Calculated properties

Within r²SCAN, substitutional Re on the Ta site in hexagonal TaSi₂ (P6₂22, no. 180) is found to have a QTAIM atomic charge q(Re) of -0.54 e, a Re site moment, m(Re) of 0 μ_B, a trace of the relaxation volume tensor of -5.1 Å3, a closest Re-Si contact of 2.57 Å and a closest Re-Ta contact of 3.26 Å.
Within r²SCAN, Re interstitial in a-W₆₄B₂₀N₁₆ (relaxed from the largest voids, site-averaged) (remark: a learned potential made the glass) is found to have a Re Bader charge at the local minimum of -0.01 e, a QTAIM atomic volume of Re at the equilibrium position of 15.6 Å3, an on-site magnetic moment of rhenium in its relaxed configuration of 0 μ_B and a nearest-neighbor distance of Re in the relaxed structure of 2.04 Å.
Within r²SCAN, Re migration by the vacancy mechanism in IrAl (Pm-3m) (on Al's site, paired with a vacancy of Al) is found to have a QB(Re, TS) from Bader charge analysis of -1.74 e, a transition-state rhenium magnetic moment of 0 μ_B, a defect relaxation volume in the saddle-point configuration of 5.0 Å3, a shortest Re-Al interatomic distance at the saddle point of 2.34 Å and a shortest Re-Ir interatomic distance at the saddle point of 2.48 Å.
Re in an interstitial position in cubic CoSi₂ (Fm3̄m, no. 225) was studied in r²SCAN, where its QTAIM atomic charge q(Re) equals -0.68 e, its Re site moment, m(Re) equals 0 μ_B, its trace of the relaxation volume tensor equals 11.5 Å3, its closest Re-Si contact equals 2.46 Å and its closest Re-Co contact equals 2.65 Å.
Within r²SCAN, Re diffusion by exchange with a vacancy in trigonal Ni₂Al₃ (P3̄m1, no. 164) (Ni-site substitutional–vacancy pair, vacancy also on the Ni site) is found to have a Bader charge on Re in the most stable configuration of -3.93 e, a magnetic moment of Re in the lowest-energy state of 0 μ_B, a relaxation volume Ω_rel of the lowest-energy state of 5.0 Å3, a shortest Re-Al distance in the lowest-energy state of 2.51 Å and a shortest Re-Ni distance in the lowest-energy state of 2.84 Å.
Within r²SCAN, Re diffusion by exchange with a vacancy in orthorhombic Ni₂Si (Pnma, no. 62) (Ni sublattice, paired with V_Ni, lattice parameters b < a < c) is found to have a Bader charge on Re in the most stable configuration of -0.35 e, a magnetic moment of Re in the lowest-energy state of 0 μ_B, a relaxation volume Ω_rel of the lowest-energy state of 1.1 Å3, a shortest Re-Si distance in the lowest-energy state of 2.41 Å and a shortest Re-Ni distance in the lowest-energy state of 2.59 Å.